First-principles data

According to DFT-r2SCAN, CoAl6 (R-3m) (spins alternating (0001) planes) has a net spin moment of 0.00 μB/atom. According to DFT-PBEsol, Co5NiCu4 (P3m1) has an average volume per atom of 10.8 Å³/atom.